DFT results

r2SCAN predicts that W6MoRe2O24F3 (C2/m) has a volume per atom of 13.8 Å^3/atom.
r2SCAN+rVV10 gives Cs5AgSi3Te9 (P213) a volume per atom of 43.0 Å^3/atom.
r2SCAN+rVV10 gives a (210)-oriented CdSeS surface (P2₁3) a surface energy per unit area of 0.57 J/m².
HSE06 gives NaSrHgBi (P42/mmc) a calculated minimum direct band gap of 0.43 eV.
HSE06 predicts that monoclinic barium carbonate (P2₁/m) has a formation energy of -2.36 eV/atom. Experiment gives BaCO3 (Pnma) a formation enthalpy of -1213 kJ/mol (298 K).
Meep, on r2SCAN gives Sc4MgHfOs4 (P4/m) a polarization contrast ratio of the wire grid at a wavelength of 365 nm of 35.3 dB and a wire grid polariser transmission at 365 nm of 66 %.
G0W0 with the Bethe-Salpeter equation (from r2SCAN) predicts that Si₃O₆At (C2/m) has a calculated G0W0+BSE optical gap of 1.97 eV, a G0W0-BSE energy of the first direct exciton of 2.01 eV and a first singlet exciton binding energy using G0W0 levels of 2.42 eV.
r2SCAN predicts that VNiO₃ (R3c) has a formation energy of -2.04 eV/atom.
r2SCAN+rVV10 predicts that WVSe₂S₂ (P6̄m2) has a modulus of rigidity (G) of 33 GPa and a tensile modulus of 81 GPa.
r2SCAN gives CrNiO₂ (P2₁/m) (remark: the magnetic order is undecided) a net magnetization of 0.54 T, a spin polarization ratio at the Fermi energy (absolute value) of 100 % and an energy of the lowest non-ferromagnetic order relative to the ferromagnetic state of -27 meV per magnetic atom.
r2SCAN predicts that AlTi₄C₃ (P6₃/mmc) (spin-orbit: if heavy) has a phonon-limited resistivity at room temperature along the most conductive direction (r2SCAN, with any spin-orbit correction) of 12.34 micro-ohm cm, a r2SCAN electrical resistivity anisotropy ratio (max/min, including any SOC correction) of 4.60, a r2SCAN Ziman electron-phonon resistivity at 77 K, SOC-corrected where applicable of 0.98 micro-ohm cm, a d ln ρe-ph/dT at room temperature (r2SCAN, SOC-corrected where applicable) of 0.464 % per K, a Drude relaxation time at room temperature (r2SCAN, with any spin-orbit correction) of 33.0 fs and a plasma frequency (r2SCAN, with any SOC correction) of 2.98 eV.
r2SCAN predicts that Ga₃InO₆ (R3̄) has a density ρ of 6.72 g/cm3, an energy relative to competing phases of 47 meV per atom and a cohesive energy per atom of 4.78 eV/atom.
r2SCAN with independent particles and HSE06's gap gives Cs2HgCdF6 (Fm-3m) (gap: HSE06, wavelength: 589, thickness: 500) a spread in the absorption edge across light polarizations of 0.00 eV, a linear absorption coefficient at a wavelength of 589 nm of 0.00 per μm, a photovoltaic efficiency limit for an absorber thickness of 500 nm of 0.0 %, an ion-clamped dielectric constant within the independent-particle approximation (IPA) of 2.61 and a constringence of 48.8.
r2SCAN+rVV10 predicts that PtIrHfScSb₂ (Pmm2) has a formation energy of -1.16 eV/atom.
HSE06 with spin-orbit coupling where it matters, averaged at 300 K predicts that Tl₆Ge₂O₇ (P3̄) has an average hole effective mass (HSE06) of 1.14 mₑ.
r2SCAN predicts that fergusonite lanthanum orthoniobate (C2/c) has a density ρ of 5.85 g/cm3, an energy relative to competing phases of -84 meV per atom and a cohesive energy per atom of 7.05 eV/atom. Experimentally, it has a density of 5.906 g/cm³ (monoclinic, powder, X-ray density, XRD unit cell).